Simulation summary

C2H14Cl2CuN10O14 in P-1 was studied in hybrid DFT (HSE06), where its sizes of the largest moments within atomic spheres (Cu) equals 0.73 μB.
Within hybrid DFT (HSE06), LaNiTeO6 in C2 is found to have a sizes of the largest moments within atomic spheres (Ni) of 0.89 μB.
Within hybrid DFT (HSE06), Ni2MnGeO6 in #146 is found to have a sizes of the largest moments within atomic spheres (Mn) of 2.65 μB, a sizes of the largest moments within atomic spheres (Ni) of 1.69 μB and a sizes of the largest moments within atomic spheres (O) of 0.10 μB.
RbK2TiBr6 in #1 was studied in hybrid DFT (HSE06), where its sizes of the largest moments within atomic spheres (Ti) equals 0.88 μB.
Within hybrid DFT (HSE06), SrMg14NiO16 in #47 is found to have a sizes of the largest moments within atomic spheres (Ni) of 1.66 μB.
Cs3KCa2F9 in #164 was studied in hybrid DFT (HSE06), where its sizes of the largest moments within atomic spheres (F) equals 0.16 μB.
Within hybrid DFT (HSE06), BaFeF5 in #14 is found to have a sizes of the largest moments within atomic spheres (Fe) of 4.09 μB and a sizes of the largest moments within atomic spheres (F) of 0.11 μB.
Within hybrid DFT (HSE06), RbNiIrCl6 in #149 is found to have a sizes of the largest moments within atomic spheres (Ni) of 1.69 μB.
C8H4CuN4NiS4 in #131 was studied in hybrid DFT (HSE06), where its sizes of the largest moments within atomic spheres (Cu) equals 0.69 μB.
Within hybrid DFT (HSE06), CoFeF4 in #14 is found to have a sizes of the largest moments within atomic spheres (Fe) of 3.46 μB and a sizes of the largest moments within atomic spheres (Co) of 2.65 μB.
Mn15SnO24 in #148 was studied in hybrid DFT (HSE06), where its sizes of the largest moments within atomic spheres (Mn) equals 3.46 μB.
Within hybrid DFT (HSE06), CaCu3Pt4O12 in #204 is found to have a sizes of the largest moments within atomic spheres (Cu) of 0.72 μB.
K2VI5 in #5 was studied in hybrid DFT (HSE06), where its sizes of the largest moments within atomic spheres (V) equals 1.97 μB.
NH4Co(HCO2)Cl2 in #15 was studied in hybrid DFT (HSE06), where its sizes of the largest moments within atomic spheres (Co) equals 2.60 μB.
Within hybrid DFT (HSE06), Cs2RbMnO4 in #44 is found to have a sizes of the largest moments within atomic spheres (Mn) of 1.58 μB.
Within hybrid DFT (HSE06), K2UCl5 in #62 is found to have a sizes of the largest moments within atomic spheres (U) of 2.73 μB.
Within hybrid DFT (HSE06), MnSeO4 in Pnma is found to have a sizes of the largest moments within atomic spheres (Mn) of 4.21 μB. Measurements on it find an ordered moment of 5 μB (CuSO4 type, for Mn, neutron diffraction).
Hg2Co2O2(SO4)2·H2O in #57 was studied in hybrid DFT (HSE06), where its sizes of the largest moments within atomic spheres (Co) equals 2.63 μB.
RbFeCrF6 in #5 was studied in hybrid DFT (HSE06), where its sizes of the largest moments within atomic spheres (Fe) equals 3.51 μB and its sizes of the largest moments within atomic spheres (Cr) equals 2.43 μB.
Within hybrid DFT (HSE06), LaMo2F11 in #72 is found to have a sizes of the largest moments within atomic spheres (Mo) of 1.14 μB.
Li3Cr2O5 in #2 was studied in hybrid DFT (HSE06), where its sizes of the largest moments within atomic spheres (Cr) equals 2.40 μB.
Within hybrid DFT (HSE06), CuPdS6 in #2 is found to have a sizes of the largest moments within atomic spheres (Cu) of 0.37 μB.
Within hybrid DFT (HSE06), Ce2PuO4Se in #123 is found to have a sizes of the largest moments within atomic spheres (Pu) of 3.73 μB and a sizes of the largest moments within atomic spheres (Ce) of 0.91 μB.
Within hybrid DFT (HSE06), SrMnF6 in #163 is found to have a sizes of the largest moments within atomic spheres (Mn) of 2.53 μB.
Within hybrid DFT (HSE06), Cu2PO4 in P-1 is found to have a sizes of the largest moments within atomic spheres (Cu) of 0.78 μB.
Al2VCl8 in C2/c was studied in hybrid DFT (HSE06), where its sizes of the largest moments within atomic spheres (V) equals 2.51 μB.
NaPdBr4 in P21/c was studied in hybrid DFT (HSE06), where its sizes of the largest moments within atomic spheres (Pd) equals 0.53 μB and its sizes of the largest moments within atomic spheres (Br) equals 0.16 μB.
CsMnI2Br in I4cm was studied in hybrid DFT (HSE06), where its sizes of the largest moments within atomic spheres (Mn) equals 4.42 μB.
Within hybrid DFT (HSE06), CaPdO(AsO4) in #2 is found to have a sizes of the largest moments within atomic spheres (Pd) of 0.66 μB and a sizes of the largest moments within atomic spheres (O) of 0.25 μB.
TlBa2F8 in #44 was studied in hybrid DFT (HSE06), where its sizes of the largest moments within atomic spheres (F) equals 0.37 μB.
Within hybrid DFT (HSE06), TlPb2OsO6 in #14 is found to have a sizes of the largest moments within atomic spheres (Os) of 0.52 μB.
Ag2MnSnCl6 in #148 was studied in hybrid DFT (HSE06), where its sizes of the largest moments within atomic spheres (Mn) equals 4.50 μB.